HfAsTe (space group Immm, no. 71), temperature: 300 / Boltzmann equation in the hybrid HSE06 / HSE06 mean relative line width of the phonon modes at 300 K from the Peierls-Boltzmann equation: 0.30 % / ratio of coherences' conductivity κC to total lattice thermal conductivity at 300 K (Boltzmann equation, HSE06): 0.53 %
chalcopyrite SnBeP2 / r2SCAN with the gap of HSE06, with independent particles / maximum refractive index over all polarization directions at a wavelength of 1550 nm: 3.16
B2 AlIr (space group Pm-3m, no. 221) / r2SCAN, at 300 K with vibrations / r2SCAN volume at 300 K including vibrational effects: 13.52 Å^3/atom
Ir2ThGe2 (space group P4/nmm, no. 129) / r²SCAN / bulk modulus K: 189 GPa
Mg4Te3S (space group Pmm2) / r2SCAN+rVV10 / volume per atom: 30.3 Å^3/atom
FeSr3Si2O8 (space group Pmc2_1, no. 26) / r2SCAN+U / E_f: -2.99 eV atom⁻¹
NiMg3O4 (space group Pm-3m, no. 221), temperature: 300, grain: 20 / Boltzmann equation in PBEsol / mean relative phonon linewidth at 300 K (BTE, PBEsol): 0.80 % / fraction of lattice thermal conductivity due to wave-like tunneling at 300 K from the Boltzmann transport equation with PBEsol: 1.00 %
MoLaO4 (space group C2/c, no. 15) / r2SCANh / theoretical band gap Eg: 1.08 eV